DFT results

We ran DD-PBE0 on substitutional hydrogen on an oxygen site, H_O, in amorphous indium gallium zinc oxide (In:Ga:Zn = 3:1:2) (mean across sites) (remark: a learned potential made the glass; not checked against measurements) and found that its reaction energy per H atom for vacancy filling by H<sub>2</sub> gas (negative if favourable), vacancy charge 0 empty and +1 filled, E<sub>F</sub> at the conduction band minimum is -0.25 eV and its reaction energy per H atom for vacancy filling by H<sub>2</sub> gas (negative if favourable), vacancy charge +2 empty and +1 filled, E<sub>F</sub> at the conduction band minimum is -0.51 eV.

When substitutional hydrogen on an oxygen site, H_O, in amorphous indium gallium zinc oxide (In:Ga:Zn = 4:2:3) (mean across sites) is calculated with DD-PBE0 (remark: a learned potential made the glass; not checked against measurements), the reaction energy per H atom for vacancy filling by H<sub>2</sub> gas (negative if favourable), vacancy charge 0 empty and +1 filled, E<sub>F</sub> at the conduction band minimum is -0.09 eV and the reaction energy per H atom for vacancy filling by H<sub>2</sub> gas (negative if favourable), vacancy charge +2 empty and +1 filled, E<sub>F</sub> at the conduction band minimum is -0.83 eV.

When an O vacancy with one H inside, in amorphous InGaO (cation ratio In:Ga = 3:1) (mean over 7 sites with 3×In + 1×Ga around each) is calculated with HSE06 (remark: a learned potential made the glass; not checked against measurements), the reaction energy per H atom for vacancy filling by H<sub>2</sub> gas (negative if favourable), vacancy charge 0 empty and +1 filled, E<sub>F</sub> at the conduction band minimum is -0.51 eV and the reaction energy per H atom for vacancy filling by H<sub>2</sub> gas (negative if favourable), vacancy charge +2 empty and +1 filled, E<sub>F</sub> at the conduction band minimum is 0.00 eV.

When an O vacancy with one H inside, in amorphous GaZnO (cation ratio Ga:Zn = 5:1) (13 sites averaged, 3 Ga around the site) is calculated with HSE06 (remark: a learned potential made the glass; not checked against measurements), the reaction energy per H atom for vacancy filling by H<sub>2</sub> gas (negative if favourable), vacancy charge +2 empty and +1 filled, E<sub>F</sub> at the conduction band minimum is -1.07 eV.

When an O vacancy occupied by two H in amorphous In-Ga-Zn oxide with In:Ga:Zn = 1:1:4 (mean across sites) is calculated with DD-PBE0 (remark: a learned potential made the glass; not checked against measurements), the reaction energy per H atom for vacancy filling by H<sub>2</sub> gas (negative if favourable), vacancy charge 0 empty and 0 filled, E<sub>F</sub> at the conduction band minimum is 0.03 eV and the reaction energy per H atom for vacancy filling by H<sub>2</sub> gas (negative if favourable), vacancy charge +2 empty and 0 filled, E<sub>F</sub> at the conduction band minimum is -0.56 eV.

When an O vacancy occupied by two H in amorphous In-Ga-Zn oxide with In:Ga:Zn = 4:1:1 (mean across sites) is calculated with HISS (remark: a learned potential made the glass; not checked against measurements), the reaction energy per H atom for vacancy filling by H<sub>2</sub> gas (negative if favourable), vacancy charge +2 empty and 0 filled, E<sub>F</sub> at the conduction band minimum is 0.20 eV.

We ran DD-PBE0 on an O vacancy holding two H in amorphous In-Zn oxide (In:Zn = 1:3) (mean across sites) (remark: a learned potential made the glass; not checked against measurements) and found that its reaction energy per H atom for vacancy filling by H<sub>2</sub> gas (negative if favourable), vacancy charge 0 empty and 0 filled, E<sub>F</sub> at the conduction band minimum is 0.18 eV and its reaction energy per H atom for vacancy filling by H<sub>2</sub> gas (negative if favourable), vacancy charge +2 empty and 0 filled, E<sub>F</sub> at the conduction band minimum is 0.17 eV.

We ran HSE06 (relaxed in HSE06) on an O vacancy holding one H in amorphous In-Ga oxide (In:Ga = 1:5) (mean over sites) (remark: a learned potential made the glass; not checked against measurements) and found that its reaction energy per H atom for vacancy filling by H<sub>2</sub> gas (negative if favourable), vacancy charge 0 empty and +1 filled, E<sub>F</sub> at the conduction band minimum is 0.02 eV and its reaction energy per H atom for vacancy filling by H<sub>2</sub> gas (negative if favourable), vacancy charge +2 empty and +1 filled, E<sub>F</sub> at the conduction band minimum is -0.96 eV.

We ran HSE06 on substitutional hydrogen on an oxygen site, H_O, in amorphous indium gallium zinc oxide (In:Ga:Zn = 1:4:1) (mean over 6 sites with 1×In + 2×Ga around each) (remark: a learned potential made the glass; not checked against measurements) and found that its reaction energy per H atom for vacancy filling by H<sub>2</sub> gas (negative if favourable), vacancy charge 0 empty and +1 filled, E<sub>F</sub> at the conduction band minimum is -0.16 eV and its reaction energy per H atom for vacancy filling by H<sub>2</sub> gas (negative if favourable), vacancy charge +2 empty and +1 filled, E<sub>F</sub> at the conduction band minimum is -0.61 eV.

When an O vacancy with one H inside, in amorphous InZnO (cation ratio In:Zn = 5:1) (mean over 3 sites with 3×In + 1×Zn around each) is calculated with HSE06 (remark: a learned potential made the glass; not checked against measurements), the reaction energy per H atom for vacancy filling by H<sub>2</sub> gas (negative if favourable), vacancy charge +2 empty and +1 filled, E<sub>F</sub> at the conduction band minimum is 0.00 eV and the reaction energy per H atom for vacancy filling by H<sub>2</sub> gas (negative if favourable), vacancy charge 0 empty and +1 filled, E<sub>F</sub> at the conduction band minimum is -0.85 eV.

When substitutional hydrogen on an oxygen site, H_O, in amorphous indium gallium zinc oxide (In:Ga:Zn = 1:2:1) (mean over 6 sites with 1×In + 2×Ga around each) is calculated with HSE06 (remark: a learned potential made the glass; not checked against measurements), the reaction energy per H atom for vacancy filling by H<sub>2</sub> gas (negative if favourable), vacancy charge +2 empty and +1 filled, E<sub>F</sub> at the conduction band minimum is -0.33 eV.

When V_O filled by one H in low-density amorphous InGaZnO<sub>4</sub> (mass density 5.53 g/cm³) (mean across sites) is calculated with r2SCAN (remark: a learned potential made the glass; not checked against measurements), the reaction energy per H atom for vacancy filling by H<sub>2</sub> gas (negative if favourable), vacancy charge 0 empty and +1 filled, E<sub>F</sub> at the conduction band minimum is -0.44 eV and the reaction energy per H atom for vacancy filling by H<sub>2</sub> gas (negative if favourable), vacancy charge +2 empty and +1 filled, E<sub>F</sub> at the conduction band minimum is -0.43 eV.

When an O vacancy holding one H in amorphous In-Sn-Zn oxide (In:Sn:Zn = 3:1:2) (mean over sites) is calculated with DD-PBE0 (remark: a learned potential made the glass; not checked against measurements), the reaction energy per H atom for vacancy filling by H<sub>2</sub> gas (negative if favourable), vacancy charge 0 empty and +1 filled, E<sub>F</sub> at the conduction band minimum is -0.30 eV and the reaction energy per H atom for vacancy filling by H<sub>2</sub> gas (negative if favourable), vacancy charge +2 empty and +1 filled, E<sub>F</sub> at the conduction band minimum is -0.28 eV.

When an O vacancy holding two H in amorphous In-Ga-Zn oxide (In:Ga:Zn = 1:1:2) (mean over sites) is calculated with HSE06 (remark: a learned potential made the glass; not checked against measurements), the reaction energy per H atom for vacancy filling by H<sub>2</sub> gas (negative if favourable), vacancy charge 0 empty and 0 filled, E<sub>F</sub> at the conduction band minimum is 0.15 eV and the reaction energy per H atom for vacancy filling by H<sub>2</sub> gas (negative if favourable), vacancy charge +2 empty and 0 filled, E<sub>F</sub> at the conduction band minimum is -0.16 eV.

We ran HSE06 on substitutional hydrogen on an oxygen site, H_O, in amorphous indium gallium zinc oxide (In:Ga:Zn = 10:1:1) (4 sites averaged, 3 In around the site) (remark: a learned potential made the glass; not checked against measurements) and found that its reaction energy per H atom for vacancy filling by H<sub>2</sub> gas (negative if favourable), vacancy charge +2 empty and +1 filled, E<sub>F</sub> at the conduction band minimum is -0.14 eV.

We ran HSE06 on substitutional hydrogen on an oxygen site, H_O, in amorphous indium gallium zinc oxide (In:Ga:Zn = 3:2:1) (mean across sites) (remark: a learned potential made the glass; not checked against measurements) and found that its reaction energy per H atom for vacancy filling by H<sub>2</sub> gas (negative if favourable), vacancy charge 0 empty and +1 filled, E<sub>F</sub> at the conduction band minimum is -0.47 eV and its reaction energy per H atom for vacancy filling by H<sub>2</sub> gas (negative if favourable), vacancy charge +2 empty and +1 filled, E<sub>F</sub> at the conduction band minimum is -0.25 eV.